DFT results

HgTi₂Cl₄ (P1̄), S-on-Cl substitution (SCl) (site 2 of 2), 1 in 16; rVV10; lattice parameter along the a axis 3.311 Å; lattice parameter b 5.883 Å; length of lattice vector c 9.229 Å; doped-site bond distance d_avg, averaged over the 3 nearest neighbours 2.436 Å; relative change in volume per atom 0.999 %
ZnHg₂SeTe₂ (P3m1); HSE06; calculated electronic gap between occupied and empty levels 0.125 eV
InYI₆ (C2); MS1 (remark: doubtful: it includes the strain energy of another functional's geometry); heat of formation -1.11 eV per atom
ZnWNb₆ (I4/mmm), Cu-on-Zn substitution (CuZn), 1 in 4; r²SCAN; density of electronic states g(E) within roughly 0.4 eV on either side of the Fermi level 0.958 states/eV per atom
D024 Pd₃Ti, As-on-Ti substitution (AsTi) (site 2 of 2), 25% As; WC; density of electronic states g(E) within roughly 0.4 eV on either side of the Fermi level 0.536 states/eV per atom
BaRb₂O₂ (C2/m); HISS; calculated largest gap near EF 1.182 eV; calculated electronic gap between occupied and empty levels 1.182 eV
wurtzite-stannite Cu₂MgSiS₄, Sb-on-Si substitution (SbSi), 1 in 4; optPBE-vdW; substitutional energy 2.36 eV
Fe₂MoCr₃ (Amm2); SCAN+rVV10 (remark: doubtful: it includes the strain energy of another functional's geometry); energy relative to the composition-weighted average of Cr₂Fe and Mo₂Fe in their Fmmm forms -44.15 meV per atom